Computed values

formula  symmetry  system  functional  remark  result  expt.
monoclinic RhPt$_2$Pd$_2$Au$_3$  P2/m  -  PET-OMat-S (machine-learned potential)  -  volume 16.1 Å³ per atom  -
monoclinic WO$_3$  P2$_1$/c  +5.4% shear strain between [100] and [010]  PBE  doubtful  electron effective mass 0.47 electron masses  unstrained WO3 (P21/c): electron mass 0.9 m_e (298 K, approximate value)
MoReS$_4$  -  sheet  rSCAN  -  work function 4.62 eV  -
L12 NbRu$_3$  -  -2.4% biaxial strain in the (001) plane, other dimensions held  PBEsol  -  mean distance to the nearest neighbour 2.657 Å; shortest distance from Nb to its first shell of neighbours 2.657 Å; longest distance from Nb to its first shell of neighbours 2.690 Å  -